Simulation summary

We ran PBE+D3(BJ) on tetragonal Al$_{2}$GaInSb$_{4}$ (P$\bar{4}$m2) and found that its direction-averaged hole mass m$_{h}$ (harmonic mean) is 0.060 m_e.
When trigonal Ta$_{2}$Ti$_{4}$CN (P$\bar{3}$m1) is calculated with DFT (PBE), the DOS within ~0.2 eV of E$_{F}$ is 1.014 states/eV per atom.